Calculated properties

| crystal | space group | case | functional | V/N [Å^3/atom] |
|---|---|---|---|---|
| orthorhombic BeCd$_{2}$S$_{2}$Se | Imm2, no. 44 | - | PET-OMAD-S (machine-learned potential) | 22 |
| monoclinic GePtO$_{4}$ | P2/m, no. 10 | - | DFT (PBEsol) | 10 |
| orthorhombic ZrW$_{2}$Si$_{6}$ | C222, no. 21 | - | MS1 | 14 |
| tetragonal HfNb$_{2}$Au | P4/mmm, no. 123 | - | PET-OMat-S (machine-learned potential) | 19 |
| cubic Sc$_{3}$FeO | Pm-3m, no. 221 | - | r2SCAN meta-GGA | 16 |
| Sr2ZnO3 | Immm | - | BEEF-vdW | 16 |
| LaCu2Sn3 | P6/mmm | - | HSE06 hybrid DFT | 23 |
| orthorhombic ordered Zr$_{0.5}$Ti$_{0.5}$NbN$_{2}$ | Pmm2, no. 25 | - | DFT (PBEsol) | 11 |
| ScBi2SbS6 | P1 | -2.4% uniaxial strain along [001] | r2SCAN meta-GGA | 26 |
| orthorhombic Sr$_{2}$AuNi$_{2}$ | Immm, no. 71 | - | AM05 | 21 |
| monoclinic Fe$_{2}$Pt$_{3}$Co | C2/m, no. 12 | - | EAM (force field) | 13 |
| cubic V$_{6}$IrGa | Pm-3, no. 200 | - | HISS | 13 |